{"compound": "amorphous In-Ga-Zn-O (In:Ga:Zn = 5:1:6)", "system": "Zn atom (bonded to 5 O at 1.89 to 2.37 Å), defect-free, quenched sample 7", "method": "r²SCAN with semicore states", "remark": "such values missed their lab check; a learned potential made the glass", "C_Q(⁶⁷Zn) [MHz]": -14.5}